Calculations on the etch step CF3I(g) → CF3 (on 1 Ga) + I (on 1 Ga), where the CF3 is held only through its F, with no bond from its C to the surface (CF3I breaking its C-I bond) on bare (10-10) surface of GaN (0.99 nm² cell) with transition-state theory on RPBE//r2SCAN+rVV10 (remark: not checked against measurements) yield a log10 of the rate of crossing the barrier in s⁻¹ (from the gas at 1 Torr, per free site, 250 °C) of -8.2, a log10 of the rate of crossing the barrier in s⁻¹ (from the gas at 1 Torr, per free site, 600 °C) of -3.7, a log10 of the rate constant of crossing the barrier in s⁻¹ (from the adsorbed state, 25 °C) of -9.0, a log10 of the rate constant of crossing the barrier in s⁻¹ (from the adsorbed state, 250 °C) of 0.7 and a log10 of the rate constant of crossing the barrier in s⁻¹ (from the adsorbed state, 600 °C) of 5.9. With transition-state theory on HSE06-D3(BJ)//r2SCAN+rVV10, we obtain for the etch step (*N)3Si(OH) + H2O(g) → (*N)2Si(OH)2 + *NH (H2O breaking the Si-N back bond) on amorphous Si3N4 with 4.3 NH2 and 4.3 NH per nm² (at the Si that starts bonded to O at 1.65, N at 1.74, N at 1.75 and N at 1.77 Å, whose 1.77 Å bond breaks, 1.16 nm² cell) (remark: r2SCAN+rVV10 missed its lab check on barriers; a lower path may exist; its edge-sharing tetrahedra may be unusually reactive; one patch of a glass that a learned potential made; one site of one small amorphous model; the surface is metastable, as it has a lower form) a log10 of the rate of crossing the barrier in s⁻¹ (from the gas at 1 Torr, per free site, 25 °C) of -27.6, a log10 of the rate of crossing the barrier in s⁻¹ (from the gas at 1 Torr, per free site, 250 °C) of -15.2, a log10 of the rate of crossing the barrier in s⁻¹ (from the gas at 1 Torr, per free site, 600 °C) of -8.5, a log10 of the rate constant of crossing the barrier in s⁻¹ (from the adsorbed state, 25 °C) of -26.3, a log10 of the rate constant of crossing the barrier in s⁻¹ (from the adsorbed state, 250 °C) of -9.9 and a log10 of the rate constant of crossing the barrier in s⁻¹ (from the adsorbed state, 600 °C) of -1.2. Calculations on the ligand transfer F* + SOCl2 → Cl* + SOFCl, which hands Cl to a top Si atom (originally bonded to 3 O and 1 F) on a-SiO2 with 4.1 F/nm² (1.45 nm² cell) with transition-state theory on ωB97M-V//r2SCAN+rVV10 (remark: r2SCAN+rVV10 missed its lab check on barriers; one patch of a glass that a learned potential made; the surface is metastable, as it has a lower form) yield a log10 of the rate of crossing the barrier in s⁻¹ (from the gas at 1 Torr, per free site, 150 °C) of -22.8, a log10 of the rate of crossing the barrier in s⁻¹ (from the gas at 1 Torr, per free site, 250 °C) of -18.2, a log10 of the rate of crossing the barrier in s⁻¹ (from the gas at 1 Torr, per free site, 350 °C) of -15.1, a log10 of the rate constant of crossing the barrier in s⁻¹ (from the adsorbed state, 150 °C) of -16.8, a log10 of the rate constant of crossing the barrier in s⁻¹ (from the adsorbed state, 250 °C) of -11.2 and a log10 of the rate constant of crossing the barrier in s⁻¹ (from the adsorbed state, 350 °C) of -7.5. With transition-state theory on ωB97M-V//r2SCAN+rVV10, we obtain for the reaction Si-H* + SbCl3 → Si-SbCl2* + HCl (ligand exchange on a hydrogen-ended surface) on Si(100)-(2×1) with H-Si-Si-H surface dimers (1.18 nm² cell) (remark: not checked against measurements; a lower path may exist) a log10 of the rate of crossing the barrier in s⁻¹ (from the gas at 1 Torr, per free site, 100 °C) of -22.5, a log10 of the rate of crossing the barrier in s⁻¹ (from the gas at 1 Torr, per free site, 200 °C) of -17.4, a log10 of the rate of crossing the barrier in s⁻¹ (from the gas at 1 Torr, per free site, 300 °C) of -14.0, a log10 of the rate of crossing the barrier in s⁻¹ (from the gas at 1 Torr, per free site, 400 °C) of -11.6, a log10 of the rate constant of crossing the barrier in s⁻¹ (from the adsorbed state, 100 °C) of -17.0 and a log10 of the rate constant of crossing the barrier in s⁻¹ (from the adsorbed state, 200 °C) of -10.6. Calculations on the reaction Si2H6(g) → SiH3* + SiH3* (dissociative adsorption; the two halves go to the two atoms of one dimer) at whichever two nearby dimer atoms give the lowest path (bare Ge and bare Ge) on clean germanium (001) 2×1 surface under an equibiaxial in-plane strain of −3.0% (2.41 nm² cell) with transition-state theory on r2SCAN+rVV10 (remark: this method missed its lab check on barriers; a lower path may exist) yield a log10 of the rate of crossing the barrier in s⁻¹ (from the gas at 1 Torr, per free site, 300 °C) of -2.3, a log10 of the rate of crossing the barrier in s⁻¹ (from the gas at 1 Torr, per free site, 400 °C) of -1.7, a log10 of the rate of crossing the barrier in s⁻¹ (from the gas at 1 Torr, per free site, 500 °C) of -1.2, a log10 of the rate constant of crossing the barrier in s⁻¹ (from the adsorbed state, 300 °C) of 3.8, a log10 of the rate constant of crossing the barrier in s⁻¹ (from the adsorbed state, 400 °C) of 5.0 and a log10 of the rate constant of crossing the barrier in s⁻¹ (from the adsorbed state, 500 °C) of 5.9. Calculations on the reaction H2O(g) + CH3* → OH* + CH4(g) (exchange with a surface group; the molecule's H atom bonds to the surface group's C atom, and the rest of the molecule stays on the surface) at a surface In atom on otherwise H-covered InN(0001) (H on three top atoms in four, a neighbouring In bears H, 1.30 nm² cell) with transition-state theory on HSE06-D3(BJ)//r2SCAN+rVV10 (remark: not checked against measurements) yield a log10 of the rate of crossing the barrier in s⁻¹ (from the gas at 1 Torr, per free site, 400 °C) of 3.9, a log10 of the rate of crossing the barrier in s⁻¹ (from the gas at 1 Torr, per free site, 550 °C) of 3.6, a log10 of the rate of crossing the barrier in s⁻¹ (from the gas at 1 Torr, per free site, 700 °C) of 3.4, a log10 of the rate constant of crossing the barrier in s⁻¹ (from the adsorbed state, 400 °C) of 7.1, a log10 of the rate constant of crossing the barrier in s⁻¹ (from the adsorbed state, 550 °C) of 8.1 and a log10 of the rate constant of crossing the barrier in s⁻¹ (from the adsorbed state, 700 °C) of 8.7. Calculations on the ligand transfer F* + SiCl3(CH3) → Cl* + SiFCl2(CH3), which hands Cl to a top Sn atom (originally bonded to 6 F) on SnF4 (001) (1.65 nm² cell) with transition-state theory on HSE06-D3(BJ)//r2SCAN+rVV10 (remark: r2SCAN+rVV10 missed its lab check on barriers) yield a log10 of the rate of crossing the barrier in s⁻¹ (from the gas at 1 Torr, per free site, 150 °C) of -7.9, a log10 of the rate of crossing the barrier in s⁻¹ (from the gas at 1 Torr, per free site, 250 °C) of -6.4, a log10 of the rate of crossing the barrier in s⁻¹ (from the gas at 1 Torr, per free site, 350 °C) of -5.4, a log10 of the rate constant of crossing the barrier in s⁻¹ (from the adsorbed state, 150 °C) of 0.3, a log10 of the rate constant of crossing the barrier in s⁻¹ (from the adsorbed state, 250 °C) of 2.4 and a log10 of the rate constant of crossing the barrier in s⁻¹ (from the adsorbed state, 350 °C) of 3.9. Calculations on the reaction As(CH3)3(g) → As(CH3)2* + CH3* (dissociative adsorption; As(CH3)2 goes to the P atom and CH3 to the In atom) at two bonded surface atoms (bare In and bare P) on clean InP(110) slab (1.47 nm² cell) with transition-state theory on RPBE//r2SCAN+rVV10 (remark: r2SCAN+rVV10 missed its lab check on barriers; a higher saddle may lie on the way; a lower path may exist) yield a log10 of the rate of crossing the barrier in s⁻¹ (from the gas at 1 Torr, per free site, 400 °C) of -15.5, a log10 of the rate of crossing the barrier in s⁻¹ (from the gas at 1 Torr, per free site, 550 °C) of -12.3, a log10 of the rate of crossing the barrier in s⁻¹ (from the gas at 1 Torr, per free site, 700 °C) of -10.0 and a log10 of the rate constant of crossing the barrier in s⁻¹ (from the adsorbed state, 400 °C) of -5.1. With transition-state theory on rev-vdW-DF2//r2SCAN+rVV10, we obtain for the reaction H2 → H* + H* (dissociative adsorption) on bare wurtzite ZnO(10-10) (1.34 nm² cell) (remark: r2SCAN+rVV10 missed its lab check on barriers) a log10 of the rate of crossing the barrier in s⁻¹ (from the gas at 1 Torr, per free site, 100 °C) of 2.8, a log10 of the rate of crossing the barrier in s⁻¹ (from the gas at 1 Torr, per free site, 200 °C) of 2.9, a log10 of the rate of crossing the barrier in s⁻¹ (from the gas at 1 Torr, per free site, 300 °C) of 3.0 and a log10 of the rate of crossing the barrier in s⁻¹ (from the gas at 1 Torr, per free site, 400 °C) of 3.0. Calculations on the reaction CCl4(g) → CCl3* + Cl* (dissociative adsorption; CCl3 goes to the As atom and Cl to the In atom) at a threefold atom at the trench's edge and the dimer atom that it bears (bare In and bare As) on clean InAs(001)-β2(2×4) (2.96 nm² cell) with transition-state theory on rev-vdW-DF2//r2SCAN+rVV10 (remark: r2SCAN+rVV10 missed its lab check on barriers; its electronic state is in doubt) yield a log10 of the rate of crossing the barrier in s⁻¹ (from the gas at 1 Torr, per free site, 400 °C) of 1.8, a log10 of the rate of crossing the barrier in s⁻¹ (from the gas at 1 Torr, per free site, 550 °C) of 2.0, a log10 of the rate of crossing the barrier in s⁻¹ (from the gas at 1 Torr, per free site, 700 °C) of 2.2, a log10 of the rate constant of crossing the barrier in s⁻¹ (from the adsorbed state, 400 °C) of 9.3, a log10 of the rate constant of crossing the barrier in s⁻¹ (from the adsorbed state, 550 °C) of 10.0 and a log10 of the rate constant of crossing the barrier in s⁻¹ (from the adsorbed state, 700 °C) of 10.4. With transition-state theory on RPBE//r2SCAN+rVV10, we obtain for the reaction NH3 → NH2* + H* (dissociative adsorption) on anatase TiO2(101) without adsorbates (1.16 nm² cell) (remark: r2SCAN+rVV10 missed its lab check on barriers) a log10 of the rate of crossing the barrier in s⁻¹ (from the gas at 1 Torr, per free site, 300 °C) of -2.5, a log10 of the rate of crossing the barrier in s⁻¹ (from the gas at 1 Torr, per free site, 400 °C) of -1.7, a log10 of the rate constant of crossing the barrier in s⁻¹ (from the adsorbed state, 100 °C) of -3.0, a log10 of the rate constant of crossing the barrier in s⁻¹ (from the adsorbed state, 200 °C) of 0.2, a log10 of the rate constant of crossing the barrier in s⁻¹ (from the adsorbed state, 300 °C) of 2.2 and a log10 of the rate constant of crossing the barrier in s⁻¹ (from the adsorbed state, 400 °C) of 3.7. With transition-state theory on ωB97M-V//r2SCAN+rVV10, we obtain for the ligand transfer F* + CCl4 → Cl* + CFCl3, which hands Cl to a top Hf atom (originally bonded to 6 F) on HfF4 in the amorphous phase (1.39 nm² cell) (remark: r2SCAN+rVV10 missed its lab check on barriers; one site of one small amorphous model; the saddle may be that of another motion) a log10 of the rate of crossing the barrier in s⁻¹ (from the gas at 1 Torr, per free site, 150 °C) of -2.5, a log10 of the rate of crossing the barrier in s⁻¹ (from the gas at 1 Torr, per free site, 250 °C) of -1.8, a log10 of the rate of crossing the barrier in s⁻¹ (from the gas at 1 Torr, per free site, 350 °C) of -1.2, a log10 of the rate constant of crossing the barrier in s⁻¹ (from the adsorbed state, 150 °C) of 3.3, a log10 of the rate constant of crossing the barrier in s⁻¹ (from the adsorbed state, 250 °C) of 5.0 and a log10 of the rate constant of crossing the barrier in s⁻¹ (from the adsorbed state, 350 °C) of 6.2.